Computed values

When GeAs2Se4 [No. 166] is calculated with r2SCAN+rVV10, the density is 5.63 g/cm³ and the cohesive energy is 3.12 eV/atom.
We ran r2SCAN on the Na3GdI2Br4 (001) surface [No. 14] and found that its surface energy is 0.2 J/m².
When the garnet Li3Nd3Te2O12 (100) surface is calculated with r2SCAN (remark: may be polar), the surface energy is 1.6 J/m².
When Bi15Sc16GaO48 [R3] is calculated with r2SCANh, the theoretical band gap with spin-orbit coupling is 3.75 eV, the density is 7.26 g/cm³ and the energy above competing phases is 59 meV/atom.
We ran r2SCAN+rVV10 on BaIBr [No. 62] and found that its volume is 37 Å³ per atom.
We ran G0W0@r2SCAN (with r2SCAN's spin-orbit coupling added) on Ag2HgGeTeS3 [No. 1] and found that its theoretical least direct gap by G0W0 with spin-orbit coupling is 1.46 eV and its theoretical excess of the least direct gap over the band gap by G0W0 with spin-orbit coupling is 0.00 eV.
When Ti5N4 [P-3m1] is calculated with r2SCAN, the volume is 10 Å³ per atom.
When Mg3Au6Zn [No. 11] is calculated with r2SCAN, the density is 12.84 g/cm³, the energy above competing phases is 7 meV/atom, the cohesive energy is 3.15 eV/atom and the states at Fermi level is 0.26 per eV per atom.